Computed values

SrSi2-type BaSi2, sodium incorporated on the silicon sublattice, site fraction 1/16 by r²SCAN => length of lattice vector a 6.808 Å, ⟨dNN⟩ (dopant site, 3-fold coordination) 2.739 Å, volume change per atom 3.174 %
Ga2N2TaTi3 (space group P3m1, No. 156), cadmium incorporated on the gallium sublattice (next to 6 Ga and 6 Ti), site fraction 1/8 by r²SCAN => length of lattice vector a 3.011 Å, c-axis lattice parameter 13.53 Å, ⟨dNN⟩ (dopant site, 12-fold coordination) 2.927 Å, volume change per atom 1.415 %